r2SCAN+U gives rhombohedral VCrSc2O6 (R3) an average vibrational frequency of the scandium atoms of 278 1/cm, an average vibrational frequency of the chromium atoms of 310 1/cm, an average vibrational frequency of the vanadium atoms of 298 1/cm and an average vibrational frequency of the oxygen atoms of 444 1/cm.
DFT-r2SCAN predicts that orthorhombic CuKO2 (Cmcm) has a mean K on-site force constant of 46 N/m, a mean Cu on-site force constant of 457 N/m and a mean O on-site force constant of 217 N/m.
r2SCAN+rVV10 predicts that rhombohedral Ga4InSb5 (R3m) (T/K = 600) has a lattice thermal conductivity κ_L in the a direction of 6.9 W m-1 K-1, a b-direction phonon thermal conductivity k_ph of 6.9 W m-1 K-1 and a lattice part of the thermal conductivity along c of 4.8 W m-1 K-1.
DFT-r2SCAN gives Ag2CdGeS4 (Pna21) a Frohlich parameter (hole) of 1.2 and an electron Fröhlich coupling constant of 0.46.
r2SCAN and r2SCAN+rVV10 predicts that trigonal W2HfO8 (P-3m1) has a static dielectric constant ε_0 of 9.1.
DFT-r2SCAN gives orthorhombic GaBiCaB2O7 (Cmm2) a refractive index for polarisation parallel to the a-axis of 2.007, a refractive index n_b (E ∥ b) of 1.928 and a refractive index for light polarized along the c axis of 1.995.
r2SCAN+U predicts that MgV2O5 (Cmcm) has a one-dimensional rms displacement of Mg atoms at 0 K of 0.053 Å, a one-dimensional rms displacement of V atoms at 0 K of 0.038 Å and a one-dimensional rms displacement of O atoms at 0 K of 0.060 Å.
r2SCAN+rVV10 gives monoclinic MnSb2S4 (C2/m) a mean Mn on-site force constant of 72 N/m, a mean Sb on-site force constant of 119 N/m and a mean S on-site force constant of 96 N/m.
DFT-r2SCAN gives tetragonal BeAg2SiSe4 (I-4) a static dielectric constant ε_0 of 9.4.
DFT-r2SCAN predicts that dolomite (CaMgC2O6) has an average vibrational frequency of the calcium atoms of 207 1/cm, an average vibrational frequency of the magnesium atoms of 317 1/cm, an average vibrational frequency of the carbon atoms of 1025 1/cm and an average vibrational frequency of the oxygen atoms of 524 1/cm.
HSE06 with spin–orbit coupling gives mobile electrons in triclinic C14H24Ag2F4O4S4 (P-1) (remark: The electrons are so heavy that they may hop rather than move in bands, which the calculation assumes) a Seebeck coefficient α for a doping density of 1e+18/cm³ at 900 K of -730 uV/K, a Seebeck coefficient α for a doping density of 1e+19/cm³ at 900 K of -532 uV/K, a Seebeck coefficient α for a doping density of 1e+20/cm³ at 900 K of -332 uV/K and a Seebeck coefficient α for a doping density of 1e+21/cm³ at 900 K of -127 uV/K.
HSE06 with spin–orbit coupling gives p-type carriers in monoclinic BaGeS2 (P21/c) a Seebeck coefficient α for a doping density of 1e+18/cm³ at 300 K of 544 uV/K, a Seebeck coefficient α for a doping density of 1e+19/cm³ at 300 K of 347 uV/K, a Seebeck coefficient α for a doping density of 1e+20/cm³ at 300 K of 158 uV/K and a Seebeck coefficient α for a doping density of 1e+21/cm³ at 300 K of 37 uV/K.